Simulation summary

monoclinic hafnium(IV) oxide, pair made of an Al-on-Hf substitution and an Al-on-Hf substitution, net spin 0 μB at charge 0 and 1 μB at charge -1, in a metastable form at charge -1 | HISS (remark: a lower electronic state was found; one charge is never the lowest (negative U); one vibration describes it poorly; from an extrapolated curve; such barriers missed their lab check, and real ones can be far lower) | classical barrier to electron trapping by the defect in charge state 0, from configuration-coordinate curves 0.10 eV | nonradiative electron capture barrier in the Marcus approximation, charge state 0 before capture 0.04 eV
4H-carborundum, pair made of a Sc-on-Si substitution and an O-on-C substitution, on the hexagonal site of C and the quasi-cubic site of Si, net spin 1 μB at charge 0 and 0 μB at charge -1 | DD-r2SCAN (remark: from an extrapolated curve; such barriers missed their lab check, and real ones can be far lower) | ΔEb for hole capture, q = -1 (classical, from potential energy curves along the configuration coordinate) 2.48 eV